Computed values

surface step Al(C₂H₅)Cl₂* → AlCl₂* + C₂H₅* on Al-terminated ZrAl₃(110) with the D0₂₃ structure by RPBE//rev-vdW-DF2 (remark: no saddle was found on the path) -> E_max(proposed path) − E(adsorbed reactant) 0.40 eV, maximum energy along the proposed reaction path, relative to the gas-phase reactant -0.64 eV
reaction Al(CH3)2(Cp)* → Al(CH3)2* + (Cp)* on Al-terminated NiAl(100) by r2SCAN+rVV10//rev-vdW-DF2 (remark: the same calculation in rev-vdW-DF2 missed its lab check; an adsorbate's ring lies on the surface, and has nearly left its metal; no saddle was found on the path) -> E_max(proposed path) − E(adsorbed reactant) 0.11 eV
reaction MoO2(acac)2* → MoO(acac)2* + O* on Mo(110) precovered with 5.7 CH3 per nm², 1.75 nm² cell, acac: acetylacetonate by RPBE//rev-vdW-DF2 (remark: no saddle, and the path may rise further) -> E_max(proposed path) − E(adsorbed reactant) 0.36 eV, maximum energy along the proposed reaction path, relative to the gas-phase reactant 0.21 eV